First-principles data

[RPBE//r2SCAN+rVV10] clean InAs(111)B-2×2, neutral Zn atom on In's site, 1.92 nm² cell (remark: r2SCAN+rVV10 missed its lab check): E_seg (layer 6 → layer 2), negative if favorable = 0.06 eV, ΔE(6→4), negative when favorable = 0.04 eV